crystal & space group & case & theory & result \\
\hline
In2Na(10-11) surface & P6/mmm, #191 & slab thickness = 11.1 Å & DFT-PBE & mean nearest-neighbor separation 3.106 Å; slab thickness d between the centres of the outermost atoms 8.985 Å; shortest interatomic distance 2.952 Å \\
Ni2CoFe3 & P4/mmm, #123 & - & DFT-PBEsol & heat of formation -0.01 eV/atom \\
SnSi3C2Ge2 & P3m1, #156 & - & DFT-PBE & heat of formation 0.40 eV/atom \\
Si3C2Ge & Imm2 & (100) surface, 9.6 Å film & DFT-PBEsol & CBM depth below vacuum 4.75 eV \\